initially bare Cu2O(111), after adsorbing 14.5 HCl per nm², 1.24 nm² cell by r2SCAN+rVV10 (remark: a rebuilt layer, which a real surface needn't reach; from a provisional projection) → mean H-O ICOHP for added hydrogen bonded to 1 O -8.69 eV, ⟨ICOBI⟩(H–O), added H, CN_O = 1 0.71
SrO-terminated tetragonal SrTiO3 (001), originally clean, after adsorbing 0.8 HBr per square nanometre, surface area of 1.21 nm² per cell by r2SCAN+rVV10 (remark: from a provisional projection) → mean H-O ICOHP for added hydrogen bonded to 1 O -9.37 eV, ⟨ICOBI⟩(H–O), added H, CN_O = 1 0.74
rearranged m-ZrO2(001) slab with HCl adsorbed on the bare surface at an areal density of 2.8 nm⁻², surface area of 1.07 nm² per cell by r2SCAN+rVV10 (remark: a rebuilt layer, which a real surface needn't reach; from a provisional projection) → mean H-O ICOHP for added hydrogen bonded to 1 O -9.27 eV, ⟨ICOBI⟩(H–O), added H, CN_O = 1 0.74
(010) surface of α-MoO3 with 7.0 HF per nm² adsorbed on the clean surface, surface area of 1.29 nm² per cell by r2SCAN+rVV10 (remark: a rebuilt layer, which a real surface needn't reach; from a provisional projection; the slab may be too thin) → mean H-O ICOHP for added hydrogen bonded to 1 O -8.97 eV